* atomic Ni adlayer on Al-terminated Ni₂Al₃(10-11), periodic surface cell of 1.21 square nanometres: rev-vdW-DF2 (remark: lies above a mixture of thinner and denser layers in rev-vdW-DF2) φ (coverage 14.9 nm⁻²) 4.91 eV, average QTAIM (Bader) charge per adsorbate at 14.9 nm⁻² -0.84 e, φ (coverage 16.5 nm⁻²) 4.98 eV, average QTAIM (Bader) charge per adsorbate at 16.5 nm⁻² -0.75 e